Simulation summary

According to r2SCAN+rVV10, Si0.5Ge0.5(100)-(2×1), with one Cl on each dimer atom, after adsorbing 0.8 O per nm² (1.23 nm² cell) (remark: a rebuilt layer, which a real surface needn't reach; from a provisional projection; one random arrangement of the alloy) has a mean ICOHP per O–Si bond, added O with 2 Si neighbours of -8.13 eV and an avg. O-Si bond order from ICOBI, added O on 2 Si of 0.76.